Calculated properties

K2PbHgF6 in P4mm; r2SCAN; electron mass (in the ab plane): 0.71 m_e; electron mass (along c): 0.88 m_e
BaAmO3 in C2/c, no. 15; r2SCAN; electron mass (normal to the bc plane): 2.7 m_e; electron mass (along c): 4.1 m_e; electron mass (along b): 4.2 m_e